Relaxed structures from a DFT study of an interstitial O2 molecule in amorphous Ga-Zn oxide (Ga:Zn = 2:1)

They can include metastable forms and reference structures, such as a clean host or a free molecule. Learned potentials proposed many of the starting structures, and made any amorphous part.

A periodic cell (Ga48O98Zn24, net moment 2 μB), relaxed in r2SCAN:
170
Lattice="12.7984 0 0 0 12.7984 0 0 0 12.7984" pbc="T T T"
O 0.461 0.404 0.073
Ga 8.299 3.22 0.062
Ga 12.624 4.742 0.13
O 7.702 9.277 0.113
O 10.382 1.512 0.422
O 6.633 4.182 0.406
O 5.289 11.126 0.721
Zn 12.618 7.884 0.814
Ga 9.652 12.622 0.768
Ga 3.463 1.412 0.947
O 9.031 6.585 0.892
O 9.746 4.064 1.011
Ga 4.594 7.503 1.015
O 5.335 1.433 1.084
O 12.415 3.113 1.201
Zn 3.071 4.598 1.168
Zn 7.224 5.888 1.198
O 7.812 12.624 1.199
Zn 9.073 8.515 1.372
Ga 6.52 9.948 1.398
O 12.125 6.005 1.531
O 2.497 2.805 1.66
O 10.98 8.857 1.72
Ga 10.709 2.711 1.803
Ga 6.02 3.018 1.778
O 2.759 12.755 1.785
Zn 0.866 12.54 1.948
O 3.887 6.154 2.016
O 7.773 2.575 2.057
Zn 10.299 5.612 2.12
O 10.687 12.055 2.128
O 5.651 8.499 2.197
Zn 4.041 11.497 2.23
O 1.119 7.823 2.286
Ga 11.459 10.501 2.528
O 0.5 10.689 2.491
Ga 0.961 2.781 2.642
O 7.597 10.505 2.801
O 4.807 3.762 2.924
Ga 7.171 12.304 2.915
O 0.232 1.175 3.04
O 6.722 5.814 3.017
O 3.44 9.816 2.986
Ga 0.492 6.272 3.14
Ga 1.654 9.367 3.095
O 0.521 4.39 3.417
O 5.401 12.287 3.418
O 10.309 2.313 3.516
Ga 4.939 5.701 3.537
O 8.663 8.065 3.457
Ga 8.465 2.343 3.746
Zn 10.596 8.139 3.663
O 9.645 5.398 3.934
Ga 4.792 8.943 3.895
O 8.117 0.525 4.048
Ga 8.056 6.367 4.124
O 10.932 9.936 4.228
Zn 11.587 1.043 4.259
O 11.902 6.94 4.254
Zn 7.749 9.482 4.525
Ga 4.054 3.211 4.573
O 4.567 7.285 4.596
O 2.247 2.93 4.683
O 1.621 6.209 4.717
O 1.694 9.207 4.934
O 2.752 12.483 4.935
O 7.709 3.379 4.998
Ga 4.562 12.791 4.959
O 5.087 1.803 5.126
O 5.88 9.838 5.052
O 4.485 4.886 5.224
Ga 10.975 5.68 5.225
Ga 1.159 4.441 5.279
Zn 1.82 1.211 5.691
O 7.404 6.769 5.726
O 10.587 12.362 5.657
Zn 8.597 12.459 5.666
O 12.724 1.42 5.831
Ga 1.481 7.662 5.841
Zn 2.015 10.935 5.771
O 12.11 4.441 5.889
Ga 11.207 10.589 5.878
Ga 6.684 2.424 6.11
Ga 4.3 6.441 6.268
O 8.025 10.659 6.29
O 0.105 10.909 6.439
O 10.194 6.661 6.619
O 5.086 12.28 6.64
O 7.666 0.973 6.776
Ga 6.061 10.709 6.775
Ga 11.605 0.502 6.919
O 1.838 4.563 7.06
O 2.833 7.221 7.056
Ga 8.407 6.417 7.162
O 0.192 7.517 7.174
O 10.428 9.616 7.251
O 2.775 1.651 7.403
O 10.453 1.866 7.358
Zn 11.517 3.436 7.362
O 5.7 2.966 7.526
Ga 11.267 7.955 7.522
Zn 4.66 1.256 7.66
O 5.432 6.354 7.733
O 5.06 9.309 7.694
O 2.399 10.786 7.73
Ga 8.891 1.251 8.08
Zn 1.494 6.215 8.129
Ga 2.073 3.139 8.154
O 8.091 4.982 8.232
Ga 8.678 10.717 8.151
Ga 0.616 10.987 8.229
O 7.954 7.887 8.272
Zn 6.077 4.631 8.414
Ga 6.074 7.929 8.442
O 12.465 12.615 8.365
O 6.841 11.216 8.488
O 9.511 12.349 8.58
O 0.245 2.819 8.702
Ga 3.626 9.933 8.751
O 10.795 4.327 9.019
O 10.931 7.585 9.289
O 8.387 2.345 9.402
Ga 0.169 1.136 9.526
Ga 9.031 4.066 9.523
O 5.232 0.985 9.579
Ga 9.234 8.149 9.661
O 0.176 10.084 9.694
O 2.784 3.368 9.846
O 0.787 5.59 9.819
O 8.896 9.924 9.84
Ga 5.802 12.004 9.786
O 2.753 8.68 9.871
Ga 12.341 4.192 9.965
O 1.745 0.504 10.109
O 4.348 10.946 10.128
Zn 6.61 2.295 10.249
O 5.728 8.115 10.236
O 6.143 4.172 10.283
Zn 10.272 12.517 10.334
Zn 3.472 1.618 10.358
Zn 12.359 7.072 10.553
O 11.545 1.075 10.661
O 3.883 5.935 10.802
Ga 4.002 7.723 10.844
Ga 1.337 9.476 10.942
O 8.705 7.16 11.075
Ga 2.575 4.66 11.177
O 8.884 4.326 11.364
O 6.699 12.006 11.38
O 12.655 3.338 11.537
Zn 8.147 10.694 11.498
O 11.445 5.733 11.724
Zn 7.001 7.835 11.664
Ga 5.374 4.879 11.76
O 0.506 8.122 11.843
O 10.777 9.325 11.815
Ga 1.826 12.581 11.811
O 9.61 11.834 11.942
O 7.447 1.836 11.992
Ga 9.644 5.869 12.032
O 2.121 10.786 11.988
O 3.436 0.708 12.054
O 11.557 10.211 12.06
Zn 4.097 10.557 12.074
Ga 12.083 1.721 12.343
O 3.954 3.862 12.361
O 3.923 8.56 12.495
O 1.602 5.17 12.682
O 5.884 6.59 12.704
Ga 6.547 0.424 12.781

A periodic cell (Ga48O98Zn24, net moment 2 μB), relaxed in HSE06:
170
Lattice="12.7984 0 0 0 12.7984 0 0 0 12.7984" pbc="T T T"
Ga 8.29 3.253 0.041
O 0.473 0.416 0.077
Ga 12.613 4.744 0.119
O 7.69 9.277 0.125
O 10.399 1.486 0.422
O 6.627 4.183 0.406
O 5.26 11.078 0.742
Zn 12.624 7.871 0.81
Ga 9.644 12.612 0.768
O 9.021 6.573 0.883
Ga 3.463 1.4 0.952
O 9.736 4.043 1
Ga 4.595 7.491 1.014
O 5.335 1.445 1.066
O 12.398 3.117 1.193
Zn 3.064 4.595 1.159
Zn 7.213 5.884 1.202
O 7.804 12.626 1.21
Zn 9.07 8.503 1.373
Ga 6.507 9.933 1.41
O 12.125 5.993 1.528
O 2.506 2.799 1.659
O 10.976 8.851 1.699
Ga 10.694 2.692 1.786
Ga 6.019 3.019 1.779
O 2.768 12.753 1.798
O 3.894 6.144 2.013
Zn 0.875 12.539 1.954
O 7.763 2.573 2.061
Zn 10.295 5.595 2.099
O 10.672 12.021 2.107
O 5.637 8.486 2.203
Zn 4.037 11.485 2.248
O 1.113 7.817 2.294
Ga 11.472 10.489 2.507
O 0.509 10.678 2.472
Ga 0.951 2.786 2.6
O 7.572 10.496 2.813
O 4.814 3.759 2.928
Ga 7.164 12.294 2.921
O 0.239 1.188 3.031
O 6.721 5.82 3.022
O 3.43 9.807 3.016
Ga 0.486 6.266 3.14
Ga 1.645 9.359 3.103
O 0.561 4.388 3.396
O 5.399 12.293 3.422
O 10.3 2.302 3.498
Ga 4.941 5.697 3.534
O 8.671 8.062 3.456
Ga 8.459 2.322 3.74
Zn 10.606 8.149 3.662
O 9.642 5.39 3.918
Ga 4.787 8.933 3.9
O 8.114 0.508 4.052
Ga 8.065 6.364 4.116
O 11.884 6.912 4.239
O 10.988 9.932 4.21
Zn 11.614 1.105 4.274
Zn 7.724 9.455 4.532
Ga 4.059 3.216 4.574
O 4.568 7.277 4.594
O 2.263 2.935 4.707
O 1.609 6.203 4.716
O 1.669 9.201 4.94
O 2.76 12.482 4.945
Ga 4.561 0.003 4.955
O 7.721 3.358 4.997
O 5.089 1.808 5.125
O 5.869 9.824 5.064
O 4.491 4.887 5.219
Ga 10.971 5.649 5.209
Ga 1.164 4.435 5.269
Zn 1.834 1.218 5.696
O 7.436 6.787 5.717
O 10.579 12.322 5.686
Zn 8.606 12.45 5.674
O 12.731 1.391 5.845
Ga 1.493 7.65 5.839
Zn 2.019 10.93 5.778
O 12.106 4.401 5.851
Ga 11.233 10.562 5.871
Ga 6.689 2.415 6.103
Ga 4.309 6.437 6.263
O 7.995 10.666 6.349
O 0.116 10.952 6.44
O 10.207 6.602 6.624
O 5.088 12.29 6.628
O 7.681 0.981 6.772
Ga 6.038 10.716 6.783
Ga 11.611 0.461 6.918
O 2.843 7.207 7.045
O 1.819 4.55 7.06
Ga 8.417 6.414 7.157
O 0.204 7.478 7.161
O 10.475 9.544 7.191
O 10.472 1.842 7.349
O 2.778 1.655 7.418
Zn 11.528 3.418 7.351
O 5.715 2.961 7.52
Ga 11.281 7.913 7.501
Zn 4.664 1.262 7.662
O 5.444 6.355 7.719
O 5.067 9.316 7.715
O 2.406 10.778 7.737
Ga 8.901 1.274 8.07
Zn 1.489 6.199 8.117
Ga 2.069 3.138 8.157
O 8.099 4.986 8.229
Ga 8.577 10.794 8.204
Ga 0.622 10.983 8.228
O 7.951 7.868 8.276
Zn 6.091 4.63 8.407
Ga 6.077 7.922 8.441
O 12.452 12.599 8.382
O 6.773 11.266 8.518
O 9.473 12.374 8.609
O 0.248 2.804 8.704
Ga 3.626 9.933 8.765
O 10.806 4.311 9.013
O 10.927 7.588 9.276
O 8.397 2.362 9.392
Ga 0.165 1.124 9.523
Ga 9.044 4.077 9.515
O 5.211 1.008 9.595
Ga 9.242 8.175 9.632
O 0.198 10.064 9.677
O 0.777 5.58 9.813
O 8.85 9.934 9.832
Ga 5.751 12.033 9.83
O 2.762 3.375 9.85
O 2.763 8.678 9.878
Ga 12.352 4.174 9.953
O 1.734 0.501 10.114
O 4.327 10.944 10.149
Zn 6.618 2.309 10.237
O 5.727 8.104 10.232
O 6.137 4.179 10.282
Zn 3.447 1.626 10.368
Zn 10.25 12.552 10.354
Zn 12.353 7.06 10.543
O 11.555 1.073 10.668
O 3.88 5.934 10.797
Ga 4.006 7.716 10.843
Ga 1.338 9.466 10.938
O 8.737 7.225 11.083
Ga 2.576 4.664 11.177
O 8.873 4.368 11.348
O 6.661 12.026 11.41
O 12.628 3.342 11.538
Zn 8.112 10.704 11.513
O 11.435 5.747 11.735
Zn 7.006 7.834 11.659
Ga 5.368 4.885 11.752
O 0.493 8.121 11.833
O 10.962 9.586 11.783
Ga 1.821 12.576 11.81
O 9.565 11.85 11.938
O 7.468 1.856 11.983
Ga 9.64 5.903 12.013
O 2.105 10.783 11.985
O 3.413 0.715 12.06
Zn 4.073 10.533 12.094
O 11.733 10.399 12.175
Ga 12.089 1.718 12.344
O 3.953 3.876 12.354
O 3.912 8.533 12.497
O 1.592 5.154 12.673
O 5.885 6.588 12.697
Ga 6.572 0.462 12.787

A periodic cell (Ga48O98Zn24, charge -1, net moment 1 μB), relaxed in r2SCAN:
170
Lattice="12.7984 0 0 0 12.7984 0 0 0 12.7984" pbc="T T T"
Ga 6.551 0.44 0.043
O 7.7 9.285 0.041
O 0.495 0.416 0.107
Ga 8.294 3.221 0.137
Ga 12.618 4.728 0.155
O 10.391 1.513 0.453
O 6.653 4.227 0.48
Zn 9.439 8.585 0.69
Zn 12.62 7.953 0.81
O 5.363 11.1 0.758
Ga 9.684 12.612 0.813
O 9.071 6.627 0.869
Ga 3.478 1.44 0.986
Ga 4.604 7.524 1.05
O 5.346 1.46 1.144
O 9.749 4.09 1.067
O 12.427 3.121 1.233
Zn 3.065 4.622 1.201
O 7.838 12.628 1.237
Zn 7.26 5.967 1.27
Ga 6.617 9.907 1.431
O 12.108 6.031 1.508
O 2.503 2.826 1.697
O 11.016 8.884 1.748
Ga 10.724 2.732 1.826
Ga 6.03 3.051 1.837
O 2.811 12.763 1.817
Zn 0.92 12.548 1.967
O 7.78 2.575 2.096
O 3.89 6.176 2.054
Zn 10.281 5.667 2.168
O 5.685 8.496 2.228
Zn 4.098 11.497 2.237
O 10.718 12.091 2.202
O 1.118 7.835 2.289
O 0.541 10.702 2.495
Ga 11.499 10.521 2.551
Ga 0.965 2.797 2.679
O 7.623 10.506 2.855
O 4.807 3.78 2.979
O 3.467 9.812 2.973
Ga 7.191 12.296 2.953
O 0.27 1.171 3.06
O 6.728 5.821 3.076
Ga 0.443 6.3 3.141
Ga 1.68 9.369 3.096
O 0.499 4.41 3.433
O 5.419 12.317 3.448
O 10.325 2.29 3.528
Ga 4.942 5.722 3.58
Zn 10.469 8.18 3.633
Ga 8.489 2.338 3.778
O 8.607 8.01 3.858
Ga 4.814 8.963 3.917
O 9.604 5.342 3.96
O 8.131 0.523 4.088
Zn 11.582 0.963 4.219
O 11.811 6.946 4.194
O 11.019 9.928 4.243
Ga 8.012 6.294 4.296
Ga 4.059 3.238 4.634
O 4.599 7.313 4.644
Zn 7.729 9.516 4.607
O 2.244 2.966 4.699
O 1.57 6.241 4.722
O 1.748 9.219 4.936
Ga 4.577 0.023 4.985
O 7.725 3.36 5.031
O 2.766 12.515 4.956
O 5.85 9.895 5.091
O 5.096 1.831 5.185
Ga 10.938 5.694 5.221
Ga 1.133 4.472 5.294
O 4.462 4.921 5.269
Zn 1.811 1.242 5.698
O 10.616 12.368 5.663
Zn 8.623 12.484 5.714
O 12.715 1.451 5.795
Zn 2.051 10.947 5.77
O 12.086 4.476 5.915
O 7.281 6.437 5.91
Ga 1.499 7.686 5.855
Ga 11.243 10.592 5.891
Ga 6.726 2.43 6.181
Ga 4.35 6.475 6.331
O 8.014 10.69 6.326
O 0.146 10.901 6.447
O 10.168 6.664 6.634
O 5.088 12.322 6.675
O 7.715 0.982 6.848
Ga 6.057 10.753 6.823
Ga 11.625 0.545 6.913
O 1.807 4.583 7.077
O 2.835 7.232 7.071
O 0.186 7.543 7.165
Ga 8.418 6.427 7.291
O 10.438 9.633 7.256
O 2.763 1.693 7.412
O 10.468 1.871 7.417
Zn 11.507 3.466 7.395
Ga 11.247 7.956 7.512
O 5.715 2.997 7.567
Zn 4.648 1.305 7.68
O 5.096 9.331 7.736
O 2.455 10.802 7.728
O 5.378 6.392 7.867
Zn 1.472 6.237 8.138
Ga 8.944 1.195 8.181
Ga 2.05 3.168 8.183
Ga 8.691 10.698 8.156
Ga 0.679 11.04 8.224
O 8.087 4.975 8.336
O 8.005 7.935 8.349
O 12.55 12.674 8.32
Zn 6.087 4.662 8.472
Ga 6.133 7.96 8.499
O 6.856 11.274 8.521
O 9.597 12.294 8.613
O 0.234 2.846 8.744
Ga 3.653 9.944 8.784
O 10.781 4.324 9.054
O 10.981 7.574 9.279
O 8.381 2.314 9.452
O 5.22 1.021 9.599
Ga 0.175 1.157 9.551
Ga 9.028 4.031 9.579
O 0.223 10.24 9.737
O 0.798 5.601 9.844
Ga 5.795 12.047 9.806
O 2.797 3.403 9.86
Ga 9.387 8.229 9.89
O 2.746 8.715 9.898
O 8.883 9.975 9.857
Ga 12.312 4.237 10.027
O 1.766 0.548 10.138
O 4.356 10.972 10.162
Zn 6.611 2.304 10.301
O 6.135 4.177 10.345
O 5.706 8.172 10.274
Zn 3.481 1.662 10.393
Zn 10.467 12.195 10.368
Zn 12.369 7.101 10.585
O 11.57 0.938 10.691
O 3.891 5.962 10.865
Ga 3.986 7.749 10.873
O 8.621 6.987 10.993
Ga 1.331 9.536 10.974
Ga 2.585 4.683 11.199
O 8.92 4.246 11.421
O 6.687 12.068 11.403
Zn 8.114 10.762 11.488
O 12.633 3.296 11.556
Zn 6.998 7.796 11.643
O 11.455 5.673 11.681
O 10.403 8.749 11.727
Ga 5.391 4.894 11.828
O 11.217 9.819 11.772
Ga 1.855 12.606 11.83
O 0.545 8.146 11.85
Ga 9.647 5.816 12.033
O 2.158 10.815 12.03
O 9.656 11.76 12.022
O 3.459 0.744 12.087
O 7.425 1.859 12.055
Zn 4.138 10.562 12.116
Ga 12.07 1.677 12.345
O 3.959 3.878 12.403
O 3.917 8.574 12.533
O 1.592 5.158 12.699
O 5.896 6.607 12.754

A periodic cell (Ga48O98Zn24, charge -1, net moment 1 μB), relaxed in HSE06:
170
Lattice="12.7984 0 0 0 12.7984 0 0 0 12.7984" pbc="T T T"
Ga 6.573 0.471 0.044
O 0.498 0.428 0.11
Ga 8.295 3.242 0.127
Ga 12.614 4.736 0.145
O 7.692 9.288 0.05
O 10.403 1.5 0.451
O 6.658 4.23 0.482
Zn 9.448 8.576 0.667
Zn 12.636 7.941 0.816
O 5.337 11.058 0.773
Ga 9.677 12.607 0.794
O 9.073 6.621 0.859
Ga 3.479 1.428 0.993
O 5.347 1.468 1.127
O 9.743 4.073 1.067
Ga 4.606 7.513 1.051
O 12.416 3.126 1.228
Zn 3.068 4.619 1.208
O 7.832 12.625 1.238
Zn 7.262 5.967 1.272
Ga 6.606 9.895 1.437
O 12.12 6.02 1.511
O 2.517 2.818 1.707
O 11.017 8.87 1.743
Ga 10.716 2.717 1.815
Ga 6.032 3.052 1.83
O 2.813 12.756 1.819
Zn 0.919 12.552 1.975
O 7.774 2.567 2.091
O 3.9 6.17 2.059
Zn 10.287 5.657 2.15
O 5.672 8.489 2.233
O 10.714 12.053 2.15
O 1.125 7.831 2.301
Zn 4.095 11.488 2.251
Ga 11.511 10.508 2.525
O 0.549 10.693 2.474
Ga 0.958 2.803 2.645
O 7.599 10.5 2.861
Ga 7.185 12.289 2.949
O 4.825 3.782 2.98
O 3.462 9.811 3.006
O 0.276 1.188 3.062
O 6.735 5.839 3.078
Ga 0.444 6.298 3.145
Ga 1.676 9.367 3.105
O 0.541 4.411 3.42
O 5.419 12.328 3.447
O 10.321 2.282 3.516
Ga 4.955 5.726 3.581
Zn 10.481 8.198 3.648
Ga 8.486 2.317 3.765
O 9.612 5.349 3.948
O 8.623 8.015 3.901
Ga 4.814 8.957 3.922
O 8.132 0.507 4.081
O 11.806 6.931 4.186
O 11.063 9.938 4.226
Zn 11.616 1.039 4.261
Ga 8.026 6.296 4.295
Ga 4.067 3.247 4.629
O 4.606 7.311 4.647
Zn 7.718 9.515 4.62
O 2.262 2.974 4.728
O 1.562 6.24 4.728
O 1.72 9.224 4.943
Ga 4.578 0.037 4.979
O 7.738 3.341 5.018
O 2.774 12.522 4.969
O 5.843 9.887 5.103
O 5.099 1.84 5.18
Ga 10.943 5.679 5.212
Ga 1.143 4.47 5.29
O 4.465 4.927 5.26
Zn 1.834 1.255 5.715
O 10.618 12.351 5.684
Zn 8.637 12.482 5.712
O 12.731 1.432 5.835
Zn 2.055 10.95 5.78
O 12.088 4.448 5.887
O 7.298 6.401 5.908
Ga 1.503 7.684 5.853
Ga 11.267 10.582 5.883
Ga 6.731 2.429 6.167
Ga 4.348 6.471 6.325
O 7.994 10.702 6.363
O 0.154 10.953 6.45
O 10.18 6.628 6.637
O 5.092 12.335 6.661
O 7.731 0.994 6.833
Ga 6.038 10.762 6.827
Ga 11.633 0.507 6.928
O 1.797 4.579 7.082
O 2.839 7.227 7.06
O 0.189 7.529 7.153
O 10.473 9.597 7.211
Ga 8.43 6.408 7.285
O 2.773 1.703 7.439
O 10.487 1.852 7.413
Zn 11.522 3.45 7.386
Ga 11.252 7.938 7.498
O 5.735 2.994 7.557
Zn 4.66 1.313 7.68
O 2.459 10.796 7.739
O 5.106 9.341 7.755
O 5.381 6.39 7.853
Zn 1.46 6.235 8.127
Ga 8.948 1.218 8.164
Ga 2.053 3.178 8.192
Ga 8.614 10.763 8.191
Ga 0.682 11.031 8.228
O 8.1 4.973 8.347
O 7.996 7.906 8.34
O 12.528 12.65 8.358
Zn 6.102 4.662 8.467
Ga 6.13 7.949 8.495
O 6.808 11.323 8.533
O 9.566 12.315 8.628
O 0.245 2.836 8.749
Ga 3.654 9.943 8.796
O 10.794 4.303 9.051
O 10.961 7.578 9.266
O 8.392 2.321 9.447
O 5.207 1.037 9.611
Ga 0.181 1.153 9.552
Ga 9.046 4.03 9.579
O 0.239 10.183 9.709
O 0.77 5.61 9.829
Ga 9.361 8.233 9.842
O 8.816 9.964 9.84
Ga 5.76 12.068 9.837
O 2.779 3.405 9.877
O 2.759 8.712 9.907
Ga 12.327 4.227 10.015
O 1.758 0.534 10.145
O 4.346 10.969 10.175
Zn 6.62 2.316 10.293
O 6.129 4.182 10.344
O 5.703 8.157 10.268
Zn 3.46 1.654 10.393
Zn 10.445 12.26 10.371
Zn 12.353 7.101 10.575
O 11.583 0.962 10.697
O 3.894 5.956 10.868
Ga 3.99 7.738 10.873
O 8.629 7.024 10.999
Ga 1.331 9.522 10.973
Ga 2.608 4.672 11.22
O 8.917 4.269 11.414
O 6.656 12.079 11.427
Zn 8.09 10.766 11.493
O 12.616 3.31 11.559
Zn 6.993 7.805 11.644
O 11.447 5.692 11.696
O 10.395 8.808 11.707
Ga 5.399 4.9 11.827
O 0.535 8.142 11.847
O 11.207 9.843 11.768
Ga 1.848 12.602 11.838
O 7.44 1.877 12.049
Ga 9.644 5.839 12.016
O 2.142 10.812 12.023
O 9.613 11.794 11.992
O 3.433 0.756 12.095
Zn 4.118 10.539 12.127
Ga 12.077 1.687 12.35
O 3.974 3.891 12.414
O 3.912 8.549 12.534
O 1.594 5.138 12.698
O 5.899 6.605 12.754

A periodic cell (Ga48O98Zn24, charge -2), relaxed in r2SCAN:
170
Lattice="12.7984 0 0 0 12.7984 0 0 0 12.7984" pbc="T T T"
Ga 6.636 0.507 0.035
O 7.669 9.256 0.034
O 0.485 0.295 0.106
Ga 8.301 3.322 0.1
Ga 12.675 4.612 0.208
O 10.439 1.441 0.482
O 6.621 4.227 0.475
Zn 12.587 7.902 0.795
Zn 9.394 8.627 0.792
O 5.366 11.079 0.773
O 9.029 6.624 0.892
Ga 9.736 12.56 0.865
Ga 3.495 1.431 0.974
Ga 4.62 7.501 1.003
O 5.37 1.465 1.102
O 9.757 4.038 1.092
O 12.444 3.033 1.232
Zn 3.07 4.592 1.152
Zn 7.238 5.978 1.237
O 7.871 12.616 1.238
Ga 6.598 9.87 1.428
O 12.102 5.931 1.53
O 2.5 2.806 1.69
Ga 10.729 2.684 1.837
Ga 6.039 3.052 1.838
O 2.845 12.77 1.846
O 10.964 8.915 1.862
O 3.905 6.146 2.002
Zn 0.96 12.495 1.961
O 7.771 2.558 2.098
Zn 10.248 5.637 2.158
O 5.668 8.463 2.224
Zn 4.098 11.463 2.245
O 1.048 7.811 2.315
O 10.704 12.098 2.343
O 0.522 10.69 2.568
Ga 1.002 2.737 2.744
Ga 11.482 10.508 2.678
O 7.618 10.474 2.844
Ga 7.19 12.267 2.95
O 0.274 1.11 3.039
O 4.787 3.749 2.966
O 6.703 5.79 3.048
O 3.439 9.779 2.966
Ga 0.383 6.253 3.147
Ga 1.653 9.329 3.12
O 10.321 2.231 3.534
O 0.433 4.344 3.455
O 5.416 12.303 3.451
Ga 4.919 5.694 3.555
Zn 10.428 8.158 3.687
Ga 8.484 2.299 3.77
O 8.566 7.974 3.928
Ga 4.788 8.931 3.907
O 9.592 5.331 3.972
O 8.114 0.49 4.104
Zn 11.543 0.816 4.138
O 11.784 6.927 4.231
Ga 7.975 6.235 4.294
O 10.99 9.892 4.356
Ga 4.024 3.203 4.611
O 4.563 7.279 4.623
Zn 7.708 9.51 4.628
O 2.205 2.911 4.651
O 1.53 6.196 4.71
O 7.708 3.334 5.005
O 1.728 9.188 4.964
O 2.756 12.442 4.978
Ga 4.562 12.791 4.994
O 5.816 9.872 5.078
O 5.062 1.811 5.195
O 4.406 4.89 5.237
Ga 1.067 4.431 5.292
Ga 10.885 5.705 5.271
Zn 1.796 1.184 5.688
O 12.701 1.369 5.719
O 10.581 12.34 5.711
Ga 1.438 7.639 5.849
Zn 1.991 10.91 5.843
Zn 8.584 12.486 5.763
O 12.028 4.471 5.948
O 7.238 6.27 5.903
Ga 11.187 10.575 5.998
Ga 6.708 2.44 6.176
Ga 4.293 6.435 6.305
O 7.981 10.693 6.305
O 0.099 10.796 6.556
O 10.127 6.703 6.691
O 5.098 12.324 6.685
Ga 6.033 10.734 6.817
Ga 11.602 0.579 6.898
O 7.679 1 6.877
O 1.769 4.529 7.05
O 2.778 7.173 7.052
O 0.146 7.473 7.174
Ga 8.329 6.606 7.289
O 2.762 1.674 7.375
O 10.435 1.882 7.41
O 10.385 9.61 7.366
Zn 11.464 3.493 7.456
O 5.707 3.036 7.556
Ga 11.234 7.93 7.605
Zn 4.649 1.326 7.678
O 4.947 9.382 7.679
O 5.314 6.414 7.839
O 2.384 10.898 7.807
O 7.805 8.243 8.028
Zn 1.442 6.171 8.136
Ga 8.922 1.206 8.207
Ga 2.015 3.122 8.171
Ga 8.638 10.513 8.165
Ga 0.612 11.076 8.324
O 12.492 12.705 8.329
Zn 6.094 4.715 8.449
O 8.059 5.194 8.428
Ga 6.023 8.034 8.414
O 6.827 11.161 8.544
O 9.469 12.269 8.646
O 0.204 2.827 8.727
Ga 3.618 10.034 8.808
O 10.782 4.327 9.1
O 8.375 2.435 9.402
O 11.182 7.641 9.408
O 5.25 1.024 9.592
Ga 0.128 1.173 9.594
Ga 9 4.168 9.604
O 2.836 3.392 9.802
Ga 5.837 12.051 9.812
O 0.883 5.5 9.883
O 2.743 8.762 9.876
O 8.941 9.99 9.936
O 0.166 10.337 9.886
O 1.741 0.54 10.116
Ga 12.284 4.182 10.145
O 5.678 8.172 10.217
O 4.373 11.018 10.187
Zn 6.622 2.34 10.272
O 6.129 4.201 10.324
Ga 9.813 8.456 10.281
Zn 3.483 1.673 10.393
Zn 10.349 12.236 10.379
O 11.51 0.925 10.713
Zn 12.554 7.001 10.748
Ga 3.967 7.761 10.844
O 3.852 5.973 10.86
O 8.724 7.101 10.887
Ga 1.361 9.553 11.005
Ga 2.525 4.686 11.13
O 8.898 4.422 11.445
O 6.748 12.108 11.407
O 0.081 3.091 11.513
Zn 7.045 7.77 11.509
O 11.552 5.309 11.633
Zn 8.134 10.768 11.568
Ga 5.353 4.904 11.795
Ga 1.859 12.594 11.799
O 0.804 8.11 11.916
O 7.503 1.91 12.021
Ga 9.776 5.987 12.011
O 10.549 8.946 11.958
O 2.205 10.826 12.05
O 3.442 0.752 12.075
Zn 4.165 10.562 12.125
O 9.772 11.636 12.103
O 11.066 7.571 12.213
O 3.937 3.856 12.344
Ga 12.111 1.608 12.373
O 3.95 8.579 12.509
O 1.6 5.145 12.698
O 5.915 6.615 12.682
